Calculated properties

bare Si(001)-2×1 surface, reaction SiH3CH3(g) → SiH3* + CH3* (dissociative adsorption; the two halves go to the two atoms of one dimer) at whichever two nearby dimer atoms give the lowest path (bare Si and bare Si), 2.36 nm² supercell
functional: r²SCAN+rVV10
remark: this method missed its lab check on barriers
forward reaction barrier from the adsorbed state: 1.29 eV
apparent barrier referenced to separated reactants: 0.68 eV
reverse barrier: 3.01 eV
overall kinetic barrier (largest cumulative energy climb between any state and a later one): 1.29 eV

methylated a-SiO2 slab modeling SiOCH, bearing 2.8 Si-CH3 groups and 1.4 OH groups per nm², reaction OH* + phenol → OPh* + H2O, surface cell area 1.45 nm²
functional: r²SCAN+rVV10
remark: this method missed its lab check on barriers; one patch of a glass that a learned potential made; the slab may have a lower form
transition-state energy relative to the adsorbed state: 1.46 eV
transition-state energy referenced to the reactants at infinite separation: 0.62 eV